DFT results

Calculations on Cd6SeTe5 (P-4m2) with WC yield a heat of formation of -0.34 eV atom⁻¹. Calculations on B-V2O5 (C2/c) with r2SCAN+D3(BJ) yield a heat of formation of -2.43 eV atom⁻¹. As measured, V2O5 (orthorhombic, Pmmn) has a formation enthalpy of -1551 kJ/mol, or -2.296 eV/atom (298 K). With SevenNet-l3i5 (machine-learned potential), we obtain for CdCa2Se3 (Immm) a heat of formation of -1.30 eV atom⁻¹. Calculations on Cd2Zn2STe3 (C2) with r2SCAN yield a heat of formation of -0.62 eV atom⁻¹. Calculations on SnGe2Si5 (P3m1) with LDA yield a heat of formation of 0.08 eV atom⁻¹. Calculations on Be4TeO3 (P-43m) with r2SCAN yield a heat of formation of -1.54 eV atom⁻¹. With PBEsol, we obtain for CsPS3 (Immm) a heat of formation of -0.74 eV atom⁻¹. With r2SCAN, we obtain for HfCaN2 (P4/nmm) a heat of formation of -1.62 eV atom⁻¹. Calculations on InPtRh2B (P4/mmm) with OFR2 yield a heat of formation of -0.39 eV atom⁻¹. Calculations on RuNb2N (P-6m2) with BLYP yield a heat of formation of -0.52 eV atom⁻¹. With r2SCAN, we obtain for Sn2SiGe3 (P3m1) a heat of formation of 0.09 eV atom⁻¹. With HSE06, we obtain for V6CN5 (P-3m1) a heat of formation of -0.95 eV atom⁻¹. With AM05+SOC, we obtain for AuZrCaLi (F-43m) a heat of formation of -0.13 eV atom⁻¹. With PBEsol, we obtain for Ti2GaGe3 (Amm2) a heat of formation of -0.54 eV atom⁻¹. Calculations on In3BP4 (R3m) with r2SCAN+D3(BJ) (remark: doubtful: it includes the strain energy of another functional's geometry) yield a heat of formation of -0.06 eV atom⁻¹. Calculations on ZnBeGe2As4 (I-42m) with HSE06 yield a heat of formation of -0.23 eV atom⁻¹. Calculations on AlGaCu (F-43m) with mBEEF yield a heat of formation of -0.21 eV atom⁻¹. Calculations on ZnSiP2 (Cm) with PBEsol yield a heat of formation of -0.27 eV atom⁻¹. In the lab, ZnSiP2 (I-42d) shows a formation enthalpy of -123.9 kJ/mol, or -0.321 eV/atom. With r2SCAN, we obtain for NbV2Si6 (C222) a heat of formation of -0.46 eV atom⁻¹. With HSE06, we obtain for TaSi5C6 (P3m1) (remark: doubtful: it includes the strain energy of another functional's geometry) a heat of formation of -0.15 eV atom⁻¹. Calculations on Cu3Au-type Ir3Ta with PBEsol yield a heat of formation of -0.69 eV atom⁻¹. Calculations on RhTi2C (P6_3/mmc) with PBEsol yield a heat of formation of -0.78 eV atom⁻¹. Calculations on Ga5N2Sb3 (R3m) with vdW-DF-cx (remark: doubtful: it includes the strain energy of another functional's geometry) yield a heat of formation of 0.17 eV atom⁻¹. With HSE06, we obtain for Sc2SbSe (P4/mmm) (remark: doubtful: it includes the strain energy of another functional's geometry) a heat of formation of -1.43 eV atom⁻¹.